1. hexagonal FeScO3: r²SCAN+U average QTAIM atomic volume of Fe 8.5 Å³, average QTAIM atomic volume of Sc 8.4 Å³, average QTAIM atomic volume of O 12.9 Å³
2. YB4 (yttrium boride) [P4/mbm]: DFT (r2SCAN) average QTAIM atomic volume of Y 13.9 Å³, average QTAIM atomic volume of B 9.2 Å³
3. TaRhB (tantalum rhodium boride) [Cmcm]: DFT (r2SCAN) average QTAIM atomic volume of Ta 11.8 Å³, average QTAIM atomic volume of Rh 16.2 Å³, average QTAIM atomic volume of B 8.6 Å³
4. intermetallic Sc3Pt4 [R-3]: DFT (r2SCAN) average QTAIM atomic volume of Sc 9.9 Å³, average QTAIM atomic volume of Pt 23.1 Å³
5. HgCdNiF6 (mercury cadmium nickel fluoride) [P-31c]: r²SCAN+U average QTAIM atomic volume of Hg 18.4 Å³, average QTAIM atomic volume of Cd 14.7 Å³, average QTAIM atomic volume of Ni 8.7 Å³, average QTAIM atomic volume of F 13.7 Å³
6. intermetallic YZn2 [Fd-3m]: DFT (r2SCAN) average QTAIM atomic volume of Y 16.9 Å³, average QTAIM atomic volume of Zn 19.7 Å³
7. intermetallic Ti4Ru3Ir [Pmmm]: DFT (r2SCAN) average QTAIM atomic volume of Ti 9.0 Å³, average QTAIM atomic volume of Ru 19.4 Å³, average QTAIM atomic volume of Ir 21.5 Å³
8. CaMg2Zn [Cmcm]: DFT (r2SCAN) average QTAIM atomic volume of Ca 16.4 Å³, average QTAIM atomic volume of Mg 18.9 Å³, average QTAIM atomic volume of Zn 43.6 Å³
9. PaPuO4 (protactinium plutonium oxide) [R-3m]: r²SCAN+U average QTAIM atomic volume of Pa 15.0 Å³, average QTAIM atomic volume of Pu 17.2 Å³, average QTAIM atomic volume of O 12.4 Å³
10. Cs3Nd2TbTe6 (cesium neodymium terbium telluride) [C2/m]: r²SCAN+rVV10 average QTAIM atomic volume of Cs 40.3 Å³, average QTAIM atomic volume of Nd 21.7 Å³, average QTAIM atomic volume of Tb 18.8 Å³, average QTAIM atomic volume of Te 50.2 Å³
11. NpBr3 (neptunium bromide) [P6_3/m]: r²SCAN+U average QTAIM atomic volume of Np 21.2 Å³, average QTAIM atomic volume of Br 32.4 Å³
12. CaRh6Ge4 (calcium rhodium germanide) [P-6m2]: DFT (r2SCAN) average QTAIM atomic volume of Ca 12.8 Å³, average QTAIM atomic volume of Rh 17.0 Å³, average QTAIM atomic volume of Ge 13.7 Å³
13. intermetallic HfAgIn [Cmcm]: DFT (r2SCAN) average QTAIM atomic volume of Hf 17.4 Å³, average QTAIM atomic volume of Ag 20.3 Å³, average QTAIM atomic volume of In 22.0 Å³
14. MgRhTe (magnesium rhodium telluride) [F-43m]: DFT (r2SCAN) average QTAIM atomic volume of Mg 6.0 Å³, average QTAIM atomic volume of Rh 24.2 Å³, average QTAIM atomic volume of Te 29.9 Å³
15. Li7CuSi2 (lithium copper silicide) [Pnma]: DFT (r2SCAN) average QTAIM atomic volume of Li 3.9 Å³, average QTAIM atomic volume of Cu 28.4 Å³, average QTAIM atomic volume of Si 47.1 Å³
16. CaAg2SnF8 (calcium silver tin fluoride) [P2/m]: DFT (r2SCAN) average QTAIM atomic volume of Ag 19.9 Å³, average QTAIM atomic volume of Ca 12.3 Å³, average QTAIM atomic volume of Sn 9.4 Å³, average QTAIM atomic volume of F 13.8 Å³
17. PbBi2O6 (lead bismuth oxide) [P4_2/mnm]: DFT (r2SCAN) average QTAIM atomic volume of Pb 14.7 Å³, average QTAIM atomic volume of Bi 15.4 Å³, average QTAIM atomic volume of O 14.8 Å³
18. FeGeAsO [P4/nmm]: r²SCAN+rVV10 average QTAIM atomic volume of Fe 13.8 Å³, average QTAIM atomic volume of Ge 19.0 Å³, average QTAIM atomic volume of As 27.4 Å³, average QTAIM atomic volume of O 15.2 Å³
19. intermetallic TiNb3Mo [Cm]: DFT (r2SCAN) average QTAIM atomic volume of Ti 11.6 Å³, average QTAIM atomic volume of Nb 18.1 Å³, average QTAIM atomic volume of Mo 20.3 Å³
20. C6H8CuN10O2 [P21/c]: r²SCAN+rVV10 average QTAIM atomic volume of Cu 9.7 Å³, average QTAIM atomic volume of C 6.7 Å³, average QTAIM atomic volume of O 15.3 Å³, average QTAIM atomic volume of N 12.6 Å³, average QTAIM atomic volume of H 4.9 Å³
21. intermetallic Ti5RuZn4 [P4/mmm]: DFT (r2SCAN) average QTAIM atomic volume of Ti 11.3 Å³, average QTAIM atomic volume of Ru 21.1 Å³, average QTAIM atomic volume of Zn 18.2 Å³
22. C2H8N2O3Pt [P2_12_12_1]: r²SCAN+rVV10 average QTAIM atomic volume of N 13.4 Å³, average QTAIM atomic volume of H 3.8 Å³, average QTAIM atomic volume of Pt 23.6 Å³, average QTAIM atomic volume of C 6.3 Å³, average QTAIM atomic volume of O 14.8 Å³
23. Cs3V5O14 (cesium vanadium oxide) [P31m]: DFT (r2SCAN) average QTAIM atomic volume of Cs 34.9 Å³, average QTAIM atomic volume of V 7.5 Å³, average QTAIM atomic volume of O 16.8 Å³
24. intermetallic SrCaGa3 [Cmcm]: DFT (r2SCAN) average QTAIM atomic volume of Sr 20.4 Å³, average QTAIM atomic volume of Ca 16.8 Å³, average QTAIM atomic volume of Ga 31.0 Å³